Si0.3125Ge0.5625Sn0.125–Si1−xGex (x = 0.09375) heterointerface, pseudomorphic on Ge(110) by HSE06 with spin–orbit coupling => CBM of Si0.90625Ge0.09375 relative to Si0.3125Ge0.5625Sn0.125 -0.345 eV, VBM of Si0.3125Ge0.5625Sn0.125 relative to Si0.90625Ge0.09375 0.437 eV, calculated band gap Eg of Si0.3125Ge0.5625Sn0.125 0.719 eV, calculated band gap Eg of Si0.90625Ge0.09375 0.811 eV
InxGa1−xAs (x = 0.8125)–In0.5625Al0.1875Ga0.25As heterointerface, pseudomorphic on In0.625Al0.375As(001) by HSE06 with spin–orbit coupling => CBM of In0.5625Al0.1875Ga0.25As relative to In0.8125Ga0.1875As 0.271 eV, VBM of In0.8125Ga0.1875As relative to In0.5625Al0.1875Ga0.25As 0.142 eV, calculated band gap Eg of In0.8125Ga0.1875As 0.412 eV, calculated band gap Eg of In0.5625Al0.1875Ga0.25As 0.825 eV
GaSb–InAs0.75P0.0625Sb0.1875 heterointerface, pseudomorphic on AlAs0.125Sb0.875(110) by HSE06 with spin–orbit coupling => CBM of InAs0.75P0.0625Sb0.1875 relative to GaSb -0.826 eV, VBM of GaSb relative to InAs0.75P0.0625Sb0.1875 0.407 eV, calculated band gap Eg of GaSb 0.600 eV, calculated band gap Eg of InAs0.75P0.0625Sb0.1875 0.182 eV
Cd0.4375Mg0.5625Se0.3125Te0.6875–Cd0.4375Mg0.5625Se0.625Te0.375 heterointerface, pseudomorphic on Zn0.25Cd0.75Te(001) by HSE06 with spin–orbit coupling => CBM of Cd0.4375Mg0.5625Se0.625Te0.375 relative to Cd0.4375Mg0.5625Se0.3125Te0.6875 -0.144 eV, VBM of Cd0.4375Mg0.5625Se0.3125Te0.6875 relative to Cd0.4375Mg0.5625Se0.625Te0.375 0.114 eV, calculated band gap Eg of Cd0.4375Mg0.5625Se0.3125Te0.6875 1.96 eV, calculated band gap Eg of Cd0.4375Mg0.5625Se0.625Te0.375 1.93 eV